- HfCp(NMe2)3 adsorbed on hydroxylated monoclinic HfO2(001), with 7.6 bridging OH per nm², coverage 0.95 per nm², intact: r2SCAN+rVV10 (remark: partly dissociated, with a bond stretched by over 18%; at best metastable, as a reacted form is lower in r2SCAN+rVV10) surface deformation energy 1.39 eV, adsorbate contribution to the deformation energy 3.33 eV, interaction energy between the distorted adsorbate and distorted surface -6.00 eV, nonlocal vdW term of the adsorption energy -1.19 eV
- adsorbate-free Mo(110), C atom (bonded to 3 C and Ru) of intact adsorbed Ru(EtCp)2, coverage 0.89 per nm²: PBEsol ΔSCF on r2SCAN+rVV10 geometries (remark: not checked against measurements; partly dissociated, with a bond stretched by over 18%) core-level C 1s binding-energy shift (relative to C bonded to 3 C and Ru in gaseous Ru(EtCp)2, after adding the adsorbate-free surface's work function) -0.48 eV
- amorphous Ga-Zn-O with Ga:Zn = 2:1, O atom (neighbours Ga at 1.84 Å (which has 4 O), Ga at 1.87 Å (5 O), Zn at 2.08 Å (4 O), Zn at 2.17 Å (5 O); 2.47 Å from the defect) at an O vacancy (charge +2; the missing O was bonded to 3 Ga; nearest metals Ga at 2.4 Å, Ga at 2.5 Å, Ga at 2.6 Å, Ga at 2.8 Å and Zn at 3.0 Å), 1 eV broadening, energy scale calibrated to ZnO's measured peak: LAK with a full core hole on r2SCAN geometries (remark: not checked against measurements; a learned potential made the glass; includes a lasting rearrangement of the glass) O K-edge absorption intensity at the top of peak 1 of 2 (as a cross section) 1.21 Mb, X-ray absorption cross-section σ at the 2nd of 2 O K-edge peaks 0.92 Mb
- baddeleyite (zirconium dioxide), defect pair of a Ta dopant on a Zr site and a Sc dopant on a Zr site (Ta$_{Zr}$–Sc$_{Zr}$), charge +1, spin 1/2, about C1 symmetry, nucleus: O with 1 Sc at 2.06 Å and 2 Zr at 2.07 to 2.12 Å, 2.84 Å from the atom with the most spin: PBEsol on HSE06 geometries ¹⁷O Fermi contact term -4.46 MHz, ¹⁷O anisotropic hfi parameter (A∥ − a)/2 -11.8 MHz, nuclear quadrupole coupling constant of ¹⁷O 1.03 MHz, Voronoi spin population of the atom 0.077 electrons
- antipolar Pbca HfO$_{2}$:Y (Y on 6.25% of cation sites, compensating O vacancies on 1.56% of O sites), adjacent cation planes normal to c of the polar phase filled with dopant in turn, stress-free, Hf30Y2O63 cell: r2SCAN+rVV10 (remark: not checked against measurements) energy referenced to the polar Pca21 structure -18.5 meV per formula unit
- initially bare rutile SnO2(110), after adsorbing 9.3 H per nm², 1.29 nm² cell: RPBE//r2SCAN+rVV10 (remark: a rebuilt layer, which a real surface needn't reach; sensitive to the slab's thickness) vacuum-level shift ΔE$_{vac}$ from the unmodified surface, with the slab-interior potential as reference -2.37 eV
- Mo at the Rh(111)/TiN(111) coincidence interface with N-terminated TiN, one solute atom per 1.00 nm², matched at 16:13 surface cells, rotated by 13.9°, TiN strained by -0.4% and -0.4%: RPBE (remark: not checked against measurements; an idealized interface, with no sites tried inside the TiN) energy change on moving the solute from a substitutional site in bulk Rh to the most stable segregation site -0.47 eV
- amorphous phase of In-Ga-Zn-O with 1:3:6 cation stoichiometry, O atom (bonded to 4 Zn; 3.88 Å from the defect) at an O vacancy holding one H (charge -1; as H on metal; the missing O was bonded to 1 Ga and 2 Zn; nearest metals Ga at 1.8 Å, Zn at 1.9 Å, Zn at 2.5 Å, Ga at 2.9 Å and Zn at 3.4 Å): LAK on r2SCAN geometries (remark: such values missed their lab check; a learned potential made the glass; it may ionize in a larger cell; metals trap two of the electrons, and in HSE06 such forms are almost never as stable as charge +1) ¹⁷O quadrupole coupling constant (C_Q) 2.40 MHz
- gaseous Cu(acac)(N2), name: (acetylacetonato)(dinitrogen)copper: binary-encounter-Bethe (BEB) theory on G0W0 levels//ωB97X-D3(BJ) (remark: not checked against measurements) total electron impact ionisation cross-section at 70 eV 22.4 Å², total electron impact ionisation cross-section at 100 eV 22.6 Å², total electron impact ionisation cross-section at 200 eV 19.4 Å², total electron impact ionisation cross-section at 500 eV 12.4 Å², total electron impact ionisation cross-section at 1000 eV 7.80 Å²
- gaseous Zr(OMe)4(PH3), name: tetramethoxo(phosphine)zirconium: ωB97M-V//ωB97X-D3(BJ) (remark: the ion is at best metastable) weight of Zr-centered 4d orbitals in the relaxed anion's excess-electron orbital 35 %, weight of H-centered 1s orbitals in the relaxed anion's excess-electron orbital 22 %, weight of P-centered 3p orbitals in the relaxed anion's excess-electron orbital 16 %, weight of Zr-centered 5s orbitals in the relaxed anion's excess-electron orbital 6 %, weight of O-centered 2p orbitals in the relaxed anion's excess-electron orbital 5 %, weight of the relaxed anion's excess-electron orbital outside the span of the occupied free-atom shells 14 %
- bare Pd(111), recoil ejection of Pd from the surface, kick along the outward normal to the Pd atom, which has 9 Pd-Pd bonds to the surface and is outermost, 0.79 nm² cell at 0 K: RPBE on r2SCAN geometries (remark: the same calculation in r2SCAN missed its lab check on differences between elements' cohesive energies) frozen-geometry removal energy E$_{rem}$ of neutral Pd 3.88 eV
- reconstructed hydroxylated tetragonal SrTiO$_{3}$(001) with SrO termination, μ2-OH bridging two Sr plus lattice OH, after adsorption of 0.8 HF/nm², reaction HF(g) → HF(surface, split or whole), 1.21 nm² cell: r2SCAN+rVV10 (remark: not checked against measurements; a rebuilt layer, which a real surface needn't reach) avg. reaction energy, zero to current coverage -1.78 eV
- adsorbate-free Pt(111), surface Pt atom (bonded to 9 Pt, and to Si of the adsorbate; 0.2 Å above the adsorbate-free surface's top heavy atom; one of 4 alike) beside reacted Si2Cl6 (split into Cl3Si (on Pt), Cl2Si (on Pt) and Cl (on Pt)), coverage 0.94 per nm²: PBEsol ΔSCF on r2SCAN+rVV10 geometries (remark: its lab check passed, but had no case like this; other products may be lower) Pt 4f7/2 core-level binding energy relative to E$_{F}$ (calibrated against one experimental peak) 71.36 eV, ΔBE(Pt 4f7/2) vs. the substrate peak 0.30 eV
- the reaction SiCl4* → SiCl3* + Cl* on Co/Si-terminated CoSi(100) precovered with 0.6 iPr-dad per nm², 1.56 nm² cell, iPr-dad: 1,4-diisopropyl-1,4-diazabutadiene: optB88-vdW//rev-vdW-DF2 (remark: the same calculation in rev-vdW-DF2 missed its lab check on clean surfaces' barriers; DFT didn't follow the whole path) activation barrier relative to the adsorbed reactant 0.31 eV
- slab model of the monoclinic ZrO$_{2}$ ($\bar{1}$11) surface (P21/c, free-standing, 6 cation layers), bare, doped with 1 Y for Zr and 1 interstitial H per 44 Å² cell, dopants in the outermost cation layer: one-shot HSE06 on r2SCAN+rVV10 orbitals and geometries (remark: not checked against measurements) E$_{sol}$ (bixbyite Y$_{2}$O$_{3}$ and H$_{2}$O consumed, monoclinic ZrO$_{2}$ released) -1.460 eV per Y
- an O vacancy holding one H in amorphous In-Ga-Sn-Zn oxide (In:Ga:Sn:Zn = 2:1:1:2), charge +1, with H bonded to Sn at 1.77 Å, In at 2.42 Å, and 2.62 Å from the nearest O: DFT-r2SCAN (remark: a learned potential made the glass; this method's wavenumbers just missed their lab check) highest harmonic vibrational frequency of H 1627 cm^-1, QTAIM charge of H -0.42 e